Crystal	Functional	Result
reaction of H2FSi-OSiH3 with two HF molecules	CCSD(T) at the basis limit	E_act 0.077 eV; ΔEr -0.149 eV
O-covered Y(0001)	BEEF-vdW (VASP)	E_ads(O) at 1/4 ML -6.01 eV; work function at 1/4 ML relative to the clean surface 0.18 eV; perpendicular stretch frequency ν⊥ of O adatoms at 1/4 ML 177 cm⁻¹